Computed values

With r²SCAN, we obtain for a Ga atom (bonded to 4 O; 2.67 Å from the defect) at interstitial H (charge -1; as a hydroxyl; nearest metals Ga at 2.7 Å, In at 2.8 Å, In at 2.8 Å, Zn at 2.9 Å and In at 2.9 Å) in glassy InGaZnO4 (remark: such values missed their lab check; a learned potential made the glass; it may ionize in a larger cell; metals trap two of the electrons, and in HSE06 such forms are almost never as stable as charge +1) a ⁷¹Ga C_Q of 18.5 MHz and an EFG asymmetry parameter η of 0.69.
Calculations on an O atom (in C10H14CuO4; bonded to C, and to Mo of the surface) of the adsorbed product of the step Cu(acac)2 → Cu(acac)* + acac* on bare Mo(110) slab (adsorbate coverage of 0.89 per nm²) with PBEsol ΔSCF on r²SCAN+rVV10 geometries (remark: its lab check passed, but had no case like this; the product may have lower forms) yield an O 1s binding energy (referenced to the Fermi level, calibrated to one measured line) of 530.97 eV.
With PBEsol, we obtain for 1/2⟨110⟩ edge dislocation with an F interstitial in Pd (palladium) [#225] (b = 1/2⟨110⟩, line direction ⟨112⟩, slip plane (111), defect spacing of 9.5 Å along the line) a distance between F and its closest neighboring atom at the core of 2.16 Å, a Löwdin Q(F), core site of -0.52 e, a distance from the dislocation core center to the most stable site of 3.8 Å and an excess Voronoi volume of the lowest-energy site, evaluated in the undecorated dislocation core of 4.3 %.
Calculations on beryllium-doped o-HfO2 (Pbcn), dopant content 6.25% of cation sites, compensating oxygen-vacancy content 3.12% of oxygen sites (fully relaxed Hf30Be2O62 supercell, one special quasi-random structure) with r²SCAN (remark: not checked against measurements) yield a total energy difference with respect to the polar Pca2_1 polymorph of 27.7 meV per formula unit.
Calculations on thermal ALD of IrSi on Si-terminated IrSi(011) (b < a < c setting) using Ir(CH2CHCH2)3 followed by SiH2Cl2 (doses: 10 Pa for 2 s then 100 Pa for 10 s, with 5 s purges) with a mean-field microkinetic model on rev-vdW-DF2 (worse than guessing on published processes) (remark: this model missed its lab check; growth from the precursor alone may be false; the model has no sink for the precursor's carbon, so any that stays limits growth; unlimited, CVD-like growth from an endless supply of gas, off the film's composition, with solid C favoured) yield a net growth per cycle (GPC) of Ir at 300 °C of 7.3 atoms/nm², a net growth per cycle (GPC) of Si at 300 °C of 1.6 atoms/nm², a net growth per cycle (GPC) of Ir at 400 °C of 430 atoms/nm² and a net growth per cycle (GPC) of Si at 400 °C of 17 atoms/nm².
With r²SCAN+rVV10, we obtain for free-standing monolayer SnSe (puckered) (remark: such values missed their lab check) a valence band maximum vs. vacuum of -4.65 eV.
With PBEsol, we obtain for the hcp Ru(0001) / 2 atomic planes of hcp Ti(0001) / hcp Ru(0001) junction (listed from the bottom up, matched at 16:13:16 surface cells, strained by up to 1.5%, each crystal's close-packed rows turned from the last one's by 14° then 14°) (remark: the same calculation in r2SCAN missed its lab check; an idealized interface; a layer is distorted or partly rebuilt) a Ti/upper Ru interface work of adhesion of 5.24 J/m^2.
With r²SCAN on r²SCAN+rVV10 geometries, we obtain for one Xe atom in amorphous Si4O5N2 (at one cell's bottleneck, in a ring of 8 Si, 3 N and 5 O atoms, centred 1.74 Å from the nearest atom of the undisturbed glass, closest contact Xe to O 2.68 Å) (remark: not checked against measurements; a learned potential made the glass) an E_TS − E_gas for permeation (TS: highest point of the easiest path through the glass, gas: free-gas reference state) of 3.18 eV and an energy barrier for diffusion along the easiest path through the glass (highest point minus lowest-energy site) of 2.36 eV.
Calculations on the aqueous-phase HF attack that cleaves the Hf–O bond of the Hf-silicate model cluster HfF3-OSi(OH)3 (3 additional explicit water molecules, 1 M etchant, pathway in which the metal first binds the incoming group) with ωB97M-V/SMD//B3LYP-D4 (remark: this method missed its lab check; includes the metal's uptake of water; the metal may hold too few waters; forms with a further bridge, which can be much lower, were left out) yield an electronic energy of the third intermediate relative to the separated reactants (with the bond whole and a new group other than water on the metal) of -157.5 kJ/mol, an electronic energy of TS4 (Hf–O bond cleavage) relative to the separated reactants of -144.0 kJ mol⁻¹ and a ΔE_elec of the product complex vs. separated reactants of -163.3 kJ mol⁻¹.
Calculations on Li_In in bixbyite indium oxide (charge -1, spin 1/2, on the In site with 6 O at a mean 2.19 Å, about C1 symmetry, nucleus: O with 1 Li at 2.09 Å and 3 In at 2.15 to 2.18 Å, 2.92 Å from the atom with the most spin) with r²SCAN on HSE06 geometries (remark: this charge is never the stable one) yield a quadrupolar coupling constant χ of oxygen-17 of 2.72 MHz and a Voronoi spin population of the atom of 0.057 electrons.
Calculations on the reaction Al(acac)* + F* + Hacac(g) → Al(acac)2* + HF(g) at a top Al atom (originally bonded to 4 F and 2 O) on amorphous-state AlOF (after surface restructuring, in a cell of 1.39 nm²) with r²SCAN+rVV10 (remark: not checked against measurements; a state may be metastable; one site of one small amorphous model) yield a reaction energy of ligand uptake of 0.50 eV.
Calculations on CoSi2 [Fm-3m] (fluorite-type structure, under a constant hydrostatic pressure of 4 GPa, in shear on (001) along [110], other stresses relaxed, stress and strain counted from the hydrostatic state) with PBEsol (remark: past the first instability in r2SCAN) yield a true shear stress τ at γ = 14% of 10.8 GPa, a true shear stress τ at γ = 14.9% of 10.9 GPa, a true shear stress τ at γ = 15.8% of 11.2 GPa, a true shear stress τ at γ = 17.5% of 12.3 GPa, a true shear stress τ at γ = 21% of 16.1 GPa and a true shear stress τ at γ = 24.5% of 19.9 GPa.